Within HSE, niobium at the tantalum position in TaSiC2 in P-4m2, #115 (site fraction 1/8) is found to have an average DOS within approximately ±0.4 eV of the Fermi level of 0.207 states/eV per atom.
Within SOGGA, Co substituting for Cu in LaCu2Sb2Se2O4 in I4/mmm (1 in 8) is found to have an average DOS within approximately ±0.4 eV of the Fermi level of 0.276 states/eV per atom, a near-E_F spin polarization of -13.10 %, a total magnetization of the cell of 2.958 μB and a largest atomic spin magnetic moment of 1.917 μB.